- Ti2ZrC3 (Immm), in the Ti2VC3 lattice: r²SCAN+SOC density of states within about 0.2 eV of the Fermi level 0.120 states/eV per atom
- Ru2AlSi2 (P-3m1), in the Co2AlSi2 lattice: PBEsol density of states within about 0.2 eV of the Fermi level 0.465 states/eV per atom
- Zr3TaN (Pm-3m): MS0 density of states within about 0.2 eV of the Fermi level 0.592 states/eV per atom
- Ni5Ag (Cmmm), in the Ni5In lattice: r²SCAN-L density of states within about 0.2 eV of the Fermi level 1.455 states/eV per atom, spin polarisation near the Fermi level -77.40 %, largest spin moment on one atom 0.648 μB
- ScNi (Pm-3m): r2SCAN density of states within about 0.2 eV of the Fermi level 0.652 states/eV per atom, mean Fermi velocity 6.074 10⁵ m/s
- AuCd-type NbPt, -1.6% uniaxial strain parallel to [001]: SG4 density of states within about 0.2 eV of the Fermi level 0.811 states/eV per atom, mean Fermi velocity 4.232 10⁵ m/s, energy relative to the unstrained cell 4.665 meV/atom, uniaxial stress, positive in tension -5.833 GPa
- FeInAl2 (I4/mmm): LDA density of states within about 0.2 eV of the Fermi level 0.731 states/eV per atom, mean Fermi velocity 2.826 10⁵ m/s, largest spin moment on one atom 0.031 μB
- Ba2Rh2Si3Ge3 (C2), -0.75% uniaxial strain parallel to [001]: PBEsol density of states within about 0.2 eV of the Fermi level 0.407 states/eV per atom, energy relative to the unstrained cell 0.445 meV/atom, uniaxial stress, positive in tension -0.932 GPa
- Hf2TiSe4Te2 (C2/m): rVV10 density of states within about 0.2 eV of the Fermi level 0.297 states/eV per atom, shear modulus (Hill average) 19.20 GPa, Young's modulus (Hill average) 47.79 GPa, Poisson's ratio (Hill average) 0.244
- ReAlPb (P4/nmm): LDA density of states within about 0.2 eV of the Fermi level 0.643 states/eV per atom
- TiPt5P (P4/mmm): PBEsol density of states within about 0.2 eV of the Fermi level 0.610 states/eV per atom
- Ba2TiMnSe6 (P-3m1): r²SCAN+SOC (remark: not the ground state) density of states within about 0.2 eV of the Fermi level 0.246 states/eV per atom, largest spin moment on one atom 3.302 μB, largest orbital moment on one atom, in size 0.029 μB